First-principles data

According to HSE06, Cd3ZnS3Te (space group Pm) (+1% biaxial strain in the (010) plane) has a length of lattice vector a of 6.913 Å, a lattice parameter b of 4.183 Å, a cell length c of 7.342 Å, a D_calc of 4.899 g/cm^3, an average nearest-neighbor distance of 2.497 Å and a shortest S–neighbor distance in the first coordination shell of 2.347 Å.
According to r²SCAN, Ga₂NAs (space group P3m1) (biaxial ε∥ = +0.5%, (112̄0) plane) has a length of lattice vector a of 3.606 Å, a cell length c of 11.95 Å, a D_calc of 5.669 g/cm^3, an average nearest-neighbor distance of 2.114 Å, a shortest N–neighbor distance in the first coordination shell of 1.943 Å and a maximum first-shell bond length around nitrogen of 2.154 Å.
According to HSE06, Pb6SSe5 (space group C2/m) has a length of lattice vector a of 7.518 Å, a lattice parameter b of 13.03 Å, a cell length c of 7.519 Å, a D_calc of 7.992 g/cm^3, an average nearest-neighbor distance of 3.037 Å and a β angle of the conventional unit cell of 109.5 degrees.
At the PBEsol level, SrAgO₂ (space group C2/m) shows a length of lattice vector a of 7.165 Å, a lattice parameter b of 9.461 Å, a cell length c of 3.567 Å, a D_calc of 6.250 g/cm^3, an average nearest-neighbor distance of 2.160 Å and a β angle of the conventional unit cell of 90.63 degrees.